DFT results

## reaction Al(CH3)(Cp)* → Al(CH3)* + (Cp)* on Al-terminated RuAl(100)
optB88-vdW//rev-vdW-DF2 results
remark: the same calculation in rev-vdW-DF2 missed its lab check
activation energy from the adsorbed reactant: 0.53 eV

## the reaction cyclo[C(CHCH)CHCHCHCHCH]* → cyclo[C(CHC)CHCHCHCHCH]* + H* on Ru(0001)
RPBE//rev-vdW-DF2 results
activation energy from the adsorbed reactant: 0.37 eV